DFT results

transition-state theory on RPBE//r2SCAN+rVV10 predicts that the reaction GeCl4(g) → GeCl3* + Cl* (dissociative adsorption) at neighbouring atoms of two dimers in one row (bare Ge and bare Ge) on Si(001)-(2×1):H surface, apart from the reacting sites (2.36 nm² surface cell) (remark: r2SCAN+rVV10 missed its lab check on barriers; a lower path may exist) has a log10 of the number of barrier crossings per second per free site from the gas at 1 Torr, 400 °C of -3.4, a log10 of the number of barrier crossings per second per free site from the gas at 1 Torr, 600 °C of -2.1, a log10 of the number of barrier crossings per second per free site from the gas at 1 Torr, 800 °C of -1.3 and a log10 of the number of barrier crossings per second per free site from the gas at 1 Torr, 1000 °C of -0.7.

transition-state theory on HSE06-D3(BJ)//r2SCAN+rVV10 gives the etch step (*O)SiF3 + CH3F(g) → *OCH3 + SiF4(g) (CH3F breaking the last Si-O back bond; once the site has reacted with 2 HF) on OH-terminated amorphous SiO$_2$ (4.1 OH nm⁻²) (Si site with initial Si-F bond lengths of 1.56, 1.57 and 1.57 Å and Si-O of 1.60 Å, cleavage of the 1.60 Å bond, 1.45 nm² surface cell) (remark: r2SCAN+rVV10 missed its lab check on barriers; one patch of a glass that a learned potential made; one site of one small amorphous model; the surface is metastable, as it has a lower form) a decadic logarithm of the barrier-crossing frequency per vacant site in s⁻¹ from the gas at 1 Torr and 25 °C of -33.5, a decadic logarithm of the barrier-crossing frequency per vacant site in s⁻¹ from the gas at 1 Torr and 250 °C of -18.4, a decadic logarithm of the barrier-crossing frequency per vacant site in s⁻¹ from the gas at 1 Torr and 600 °C of -10.2, a base-10 logarithm of the first-order rate constant in s⁻¹ for reaction of the adsorbed reactant at 25 °C of -28.4, a base-10 logarithm of the first-order rate constant in s⁻¹ for reaction of the adsorbed reactant at 250 °C of -11.4 and a base-10 logarithm of the first-order rate constant in s⁻¹ for reaction of the adsorbed reactant at 600 °C of -2.3.

transition-state theory on HSE06-D3(BJ)//r2SCAN+rVV10 with a CCSD(T) cluster correction predicts that the reaction C2H4(g) → C2H4* (addition to dangling bonds; one C atom bonds to each site) at the two atoms of one dimer (bare Si and bare Si) on otherwise H-covered Si(001)-2×1 (2.36 nm² cell) (remark: r2SCAN+rVV10 missed its lab check on barriers) has a log10 of the number of barrier crossings per second per free site from the gas at 1 Torr, 400 °C of 3.7, a log10 of the number of barrier crossings per second per free site from the gas at 1 Torr, 600 °C of 3.4, a log10 of the number of barrier crossings per second per free site from the gas at 1 Torr, 800 °C of 3.2, a log10 of the number of barrier crossings per second per free site from the gas at 1 Torr, 1000 °C of 3.1, a log₁₀ of the first-order rate constant for reaction from the adsorbed state, in s⁻¹, at 400 °C of 11.1 and a log₁₀ of the first-order rate constant for reaction from the adsorbed state, in s⁻¹, at 600 °C of 11.4.

transition-state theory on RPBE//r2SCAN+rVV10 predicts that the ligand transfer F* + AlCl(CH3)2 → CH3* + AlFCl(CH3), which hands CH3 to the added Hf atom (originally bonded to 6 F) on (100) surface of HfF$_4$ with one extra HfF$_4$ unit (1.52 nm² surface cell) (remark: r2SCAN+rVV10 missed its lab check on barriers; a higher saddle may lie on the way; the barrier may be largely the molecule's release from another site; the products lie above the transition state) has a common logarithm of the reaction frequency per free site in s⁻¹ at 250 °C, gas supplied at 1 Torr of -8.8 and a common logarithm of the reaction frequency per free site in s⁻¹ at 350 °C, gas supplied at 1 Torr of -7.7.